Computed values

The (010) surface of NiSi (Pmmn) (16.3 Å film) was studied in WC, where its DOS within ~0.2 eV of EF equals 0.301 states/eV per atom.